formula & case & theory & remark & electron work function [eV] \\
\hline
mohite (Cu2SnS3) & (010) face, 5.7 Å thick film & PBEsol & doubtful & 4.93 \\